Calculated properties

r2SCAN meta-GGA run on Hf6NiSb2 [P31m], neutral Hf vacancy (14-fold site), 27-atom cell, from the pure elements (remark: doubtful: it includes the strain energy of another functional's geometry) finished: E_form = 3.15 eV
GGA-PBE run on monoclinic PtPdTe2Se2 [Pm], V_Te× (next to 1 Pd and 2 Pt), 24-atom supercell, referenced to the pure elements (remark: doubtful: it includes the strain energy of another functional's geometry) finished: E_form = 1.32 eV